Simulation summary

1. anatase TiO2 (I41/amd), C on O's site next to a vacancy of O, in the lowest form on its migration path: HSE06 (remark: a rival form or path lies close; not checked against measurements) lowest principal value of the elastic dipole (positive if it expands the crystal) (charge 0) 6.5 eV, middle principal value of the elastic dipole (positive if it expands the crystal) (charge 0) 10.8 eV, highest principal value of the elastic dipole (positive if it expands the crystal) (charge 0) 12.6 eV
2. bare Cu(111), ordered monolayer of the thiol C18H38S (R-SH → RS* + ½ H2, R = octadecyl), 4.55 molecules per nm², 1 per cell: optB88-vdW on rev-vdW-DF2 geometries (remark: not checked against measurements; noisy by about 0.05 eV) work function of the uncoated surface 5.08 eV
3. sapphire (Al2O3), Si_Al–H_i pair, charge -1, spin 1/2, about C3 symmetry, nucleus: Al with 6 O at 1.78 to 1.99 Å, 3.94 Å from the atom with the most spin, mean of 3 alike: PBEsol on HSE06 geometries quadrupole coupling eQVzz/h of ²⁷Al -5.67 MHz, net spin on the atom (in its Voronoi cell) 0.002 electrons
4. m-HfO2, Hg_Hf center, total magnetization (μB): 1 for q = -1, 0 for q = -2: r2SCAN (remark: the host also self-traps holes; such barriers missed their lab check, and real ones can be far lower) Marcus capture barrier (hole capture at charge -2) 0.01 eV